{"formula": "reactant complex of the gas-phase protolysis Sn(N(CH₃)₂)4 + CH₃OH → Sn(N(CH₃)₂)3(CH₃O) + HN(CH₃)₂", "case": "S = 0", "xc": "ωB97X-D3(BJ)", "r_H–N (bond formed during the reaction) [angstrom]": 1.84, "MBO of the H–N bond that forms in the reaction": 0.04}
{"formula": "reactant complex of the gas-phase protolysis Sn(N(CH₃)₂)4 + N₂H₄ → Sn(N(CH₃)₂)3(NH₂NH) + HN(CH₃)₂", "case": "S = 0", "xc": "ωB97X-D3(BJ)", "r_H–N (bond formed during the reaction) [angstrom]": 2.17, "MBO of the H–N bond that forms in the reaction": 0.02}